Relaxed structures from a DFT study of Rh(CH2CHCH) adsorbed on Al/Rh-terminated RhAl(110) precovered with 11.9 Al per nm²

They can include metastable forms and reference structures, such as a clean host or a free molecule. Learned potentials proposed many of the starting structures, and made any amorphous part.

A slab (Al44C3H4Rh33), relaxed in rev-vdW-DF2 with the first 32 atoms held:
84
Lattice="10.3569 0 0 -3.4523 9.7646 0 0 0 25" pbc="T T F"
Rh 0.863 1.221 6
Al 3.452 1.221 6
Rh 6.042 1.221 6
Al 8.631 1.221 6
Al 0 3.662 6
Rh 2.589 3.662 6
Al 5.178 3.662 6
Rh 7.768 3.662 6
Rh -0.863 6.103 6
Al 1.726 6.103 6
Rh 4.315 6.103 6
Al 6.905 6.103 6
Al -1.726 8.544 6
Rh 0.863 8.544 6
Al 3.452 8.544 6
Rh 6.042 8.544 6
Al 0 0 8.114
Rh 2.589 0 8.114
Al 5.178 0 8.114
Rh 7.768 0 8.114
Rh -0.863 2.441 8.114
Al 1.726 2.441 8.114
Rh 4.315 2.441 8.114
Al 6.905 2.441 8.114
Al -1.726 4.882 8.114
Rh 0.863 4.882 8.114
Al 3.452 4.882 8.114
Rh 6.042 4.882 8.114
Rh -2.589 7.324 8.114
Al 0 7.324 8.114
Rh 2.589 7.324 8.114
Al 5.179 7.324 8.114
Rh 0.866 1.222 10.222
Al 3.449 1.218 10.228
Rh 6.029 1.227 10.204
Al 8.642 1.234 10.211
Al 5.156 3.649 10.222
Al 0.003 3.659 10.244
Rh 2.581 3.666 10.235
Rh 7.755 3.666 10.224
Rh -0.852 6.093 10.216
Al 1.719 6.089 10.242
Rh 4.305 6.106 10.215
Al 6.908 6.109 10.211
Al -1.717 8.541 10.219
Rh 0.88 8.532 10.229
Rh 6.05 8.543 10.205
Al 3.456 8.551 10.216
Rh 7.763 0.044 12.272
Rh 6.032 4.864 12.305
Rh -2.57 7.309 12.303
Al 5.202 7.357 12.334
Rh -0.87 9.76 12.329
Al 5.169 -0.001 12.402
Rh -0.844 2.429 12.363
Al 1.735 2.44 12.434
Rh 4.313 2.429 12.354
Al 6.921 2.452 12.392
Al 8.623 4.845 12.369
Rh 0.845 4.893 12.393
Al 3.44 4.891 12.397
Al 0.002 7.35 12.409
Rh 2.586 7.336 12.368
Al -3.441 9.754 12.398
Al 5.129 3.683 14.383
Al 6.96 5.943 14.381
Al 1.705 6.196 14.401
Al 3.491 8.605 14.366
Al 3.441 1.008 14.498
Al 8.711 1.2 14.476
Al -0.071 3.528 14.536
Rh 4.525 6.217 14.5
Al -1.653 8.569 14.477
Al -0.911 6.064 14.891
Al 6.063 1.252 15.032
Al 6.09 8.421 14.972
Al 2.412 3.21 15.373
C 3.854 4.502 16.03
C 3.521 5.839 16.444
C 2.095 6.304 16.373
H 4.68 4.098 16.649
H 1.995 7.363 16.672
H 1.431 5.708 17.024
H 4.155 6.284 17.224

A slab (Al44C3H4Rh33), relaxed in rev-vdW-DF2 with the first 32 atoms held:
84
Lattice="10.3569 0 0 -3.4523 9.7646 0 0 0 25" pbc="T T F"
Rh 0.863 1.221 6
Al 3.452 1.221 6
Rh 6.042 1.221 6
Al 8.631 1.221 6
Al 0 3.662 6
Rh 2.589 3.662 6
Al 5.178 3.662 6
Rh 7.768 3.662 6
Rh -0.863 6.103 6
Al 1.726 6.103 6
Rh 4.315 6.103 6
Al 6.905 6.103 6
Al -1.726 8.544 6
Rh 0.863 8.544 6
Al 3.452 8.544 6
Rh 6.042 8.544 6
Al 0 0 8.114
Rh 2.589 0 8.114
Al 5.178 0 8.114
Rh 7.768 0 8.114
Rh -0.863 2.441 8.114
Al 1.726 2.441 8.114
Rh 4.315 2.441 8.114
Al 6.905 2.441 8.114
Al -1.726 4.882 8.114
Rh 0.863 4.882 8.114
Al 3.452 4.882 8.114
Rh 6.042 4.882 8.114
Rh -2.589 7.324 8.114
Al 0 7.324 8.114
Rh 2.589 7.324 8.114
Al 5.179 7.324 8.114
Rh 0.84 1.226 10.204
Al 3.456 1.223 10.197
Rh 6.05 1.216 10.219
Al 8.622 1.218 10.247
Rh 7.785 3.649 10.225
Al 0.007 3.674 10.241
Rh 2.588 3.663 10.202
Al 5.192 3.658 10.207
Rh -0.854 6.099 10.242
Al 1.73 6.106 10.239
Rh 4.325 6.107 10.199
Al 6.911 6.101 10.237
Al -1.743 8.524 10.225
Rh 0.849 8.548 10.221
Al 3.453 8.547 10.234
Rh 6.043 8.549 10.235
Al 1.707 2.418 12.299
Rh 4.308 2.438 12.287
Al 3.492 4.905 12.328
Rh 6.027 4.856 12.321
Rh 2.612 7.323 12.343
Rh -0.867 9.757 12.28
Al 0.008 0.015 12.375
Rh 7.759 0.018 12.379
Rh -0.877 2.481 12.406
Al 6.897 2.458 12.422
Rh 0.917 4.856 12.402
Al 8.612 4.899 12.373
Al 0.022 7.325 12.403
Al 5.173 7.292 12.37
Rh 7.754 7.312 12.389
Al 1.717 9.727 12.377
Al 3.528 1.096 14.379
Al 8.662 1.26 14.424
Al -1.536 8.632 14.449
Rh 1.06 1.191 14.486
Al 5.235 3.644 14.499
Al -0.242 3.836 14.45
Al 6.857 5.844 14.513
Al 1.776 6.234 14.524
Al 3.465 8.385 14.533
Al 2.538 3.602 14.657
Al 6.192 8.4 14.785
Al 6.02 1.131 14.884
Al -0.918 6.277 15.086
C 0.685 2.895 15.954
C 8.912 1.617 16.404
C 0.043 1.749 16.489
H 1.538 3.215 16.586
H 8.401 2.532 16.749
H 8.537 0.761 16.983
H 0.559 1.18 17.273

A slab (Al44C3H4Rh33), relaxed in rev-vdW-DF2 with the first 32 atoms held:
84
Lattice="10.3569 0 0 -3.4523 9.7646 0 0 0 25" pbc="T T F"
Rh 0.863 1.221 6
Al 3.452 1.221 6
Rh 6.042 1.221 6
Al 8.631 1.221 6
Al 0 3.662 6
Rh 2.589 3.662 6
Al 5.178 3.662 6
Rh 7.768 3.662 6
Rh -0.863 6.103 6
Al 1.726 6.103 6
Rh 4.315 6.103 6
Al 6.905 6.103 6
Al -1.726 8.544 6
Rh 0.863 8.544 6
Al 3.452 8.544 6
Rh 6.042 8.544 6
Al 0 0 8.114
Rh 2.589 0 8.114
Al 5.178 0 8.114
Rh 7.768 0 8.114
Rh -0.863 2.441 8.114
Al 1.726 2.441 8.114
Rh 4.315 2.441 8.114
Al 6.905 2.441 8.114
Al -1.726 4.882 8.114
Rh 0.863 4.882 8.114
Al 3.452 4.882 8.114
Rh 6.042 4.882 8.114
Rh -2.589 7.324 8.114
Al 0 7.324 8.114
Rh 2.589 7.324 8.114
Al 5.179 7.324 8.114
Rh 0.864 1.225 10.225
Al 3.454 1.223 10.237
Rh 6.034 1.23 10.221
Al 8.635 1.238 10.232
Al -0.004 3.654 10.214
Rh 2.603 3.652 10.232
Rh -0.865 6.098 10.19
Al 1.725 6.086 10.206
Rh 4.321 6.09 10.224
Al 6.898 6.102 10.217
Al -1.725 8.544 10.198
Rh 0.876 8.529 10.216
Al 3.462 8.555 10.213
Rh 6.031 8.555 10.209
Al 5.169 3.65 10.257
Rh 7.75 3.675 10.252
Rh 7.766 0.033 12.316
Rh 0.837 4.889 12.274
Rh -2.575 7.316 12.262
Rh 2.584 7.324 12.303
Al 5.189 7.359 12.341
Rh -0.885 9.735 12.314
Al -0.002 0.014 12.402
Al 1.761 2.445 12.436
Rh 4.339 2.408 12.407
Rh -0.829 2.458 12.366
Al 6.937 2.471 12.421
Al -1.719 4.885 12.42
Al 3.442 4.863 12.42
Rh 6.032 4.893 12.41
Al 0.001 7.324 12.403
Al 1.696 9.744 12.351
Al 5.104 3.741 14.441
Al 1.774 5.989 14.351
Al 6.943 6.156 14.406
Al -1.764 8.539 14.444
Al 3.264 8.587 14.364
Al 3.361 0.929 14.487
Al 8.682 1.372 14.505
Al 0.078 3.614 14.493
Rh 4.319 6.375 14.56
Al 6.041 1.249 14.855
Al 5.927 8.609 14.908
Al -0.814 6.098 15.044
Al 2.515 3.162 15.499
C 4.238 3.847 16.27
C 4.506 5.269 16.591
C 3.532 6.273 16.707
H 2.485 5.974 16.823
H 4.664 3.15 17.011
H 5.49 5.501 17.022
H 3.786 7.221 17.183

A slab (Al44C3H4Rh33), relaxed in rev-vdW-DF2 with the first 32 atoms held:
84
Lattice="10.3569 0 0 -3.4523 9.7646 0 0 0 25" pbc="T T F"
Rh 0.863 1.221 6
Al 3.452 1.221 6
Rh 6.042 1.221 6
Al 8.631 1.221 6
Al 0 3.662 6
Rh 2.589 3.662 6
Al 5.178 3.662 6
Rh 7.768 3.662 6
Rh -0.863 6.103 6
Al 1.726 6.103 6
Rh 4.315 6.103 6
Al 6.905 6.103 6
Al -1.726 8.544 6
Rh 0.863 8.544 6
Al 3.452 8.544 6
Rh 6.042 8.544 6
Al 0 0 8.114
Rh 2.589 0 8.114
Al 5.178 0 8.114
Rh 7.768 0 8.114
Rh -0.863 2.441 8.114
Al 1.726 2.441 8.114
Rh 4.315 2.441 8.114
Al 6.905 2.441 8.114
Al -1.726 4.882 8.114
Rh 0.863 4.882 8.114
Al 3.452 4.882 8.114
Rh 6.042 4.882 8.114
Rh -2.589 7.324 8.114
Al 0 7.324 8.114
Rh 2.589 7.324 8.114
Al 5.179 7.324 8.114
Rh 0.858 1.215 10.226
Al 3.452 1.219 10.189
Rh 6.051 1.222 10.191
Al 8.633 1.22 10.223
Al -0.015 3.654 10.232
Rh 2.572 3.67 10.205
Al 5.181 3.676 10.214
Rh 7.749 3.676 10.24
Rh -0.876 6.109 10.222
Al 1.717 6.088 10.213
Rh 4.327 6.104 10.223
Al -1.732 8.542 10.244
Rh 0.885 8.535 10.214
Rh 6.056 8.539 10.24
Al 3.469 8.553 10.214
Al 6.913 6.122 10.264
Rh 4.329 2.434 12.237
Rh 2.623 0.038 12.305
Rh 7.743 0.016 12.312
Rh 9.478 2.414 12.348
Rh 0.826 4.872 12.331
Al 3.421 4.859 12.333
Al 0.003 7.35 12.33
Rh 2.583 7.314 12.302
Al 5.18 -0.001 12.399
Al 1.702 2.435 12.389
Al 6.903 2.44 12.412
Al 8.6 4.845 12.406
Rh 6.031 4.902 12.413
Rh -2.555 7.319 12.432
Al 5.18 7.343 12.403
Al -3.437 9.737 12.476
Al 3.462 1.312 14.429
Al 5.134 3.611 14.379
Al 1.557 6.338 14.397
Al 3.504 8.499 14.373
Al 8.72 1.19 14.498
Al -0.144 3.554 14.505
Al 6.72 6.214 14.494
Al -1.287 8.701 14.492
Rh 3.949 5.954 14.6
Al -0.957 6.067 14.838
Al 2.452 3.782 14.857
Al 6.09 1.172 15.051
Al 6.726 8.975 15.455
C 6.256 7.189 16.198
C 4.807 6.946 16.482
C 4.292 5.68 16.81
H 4.189 7.803 16.793
H 4.992 4.862 17.006
H 6.911 6.965 17.061
H 3.332 5.6 17.325
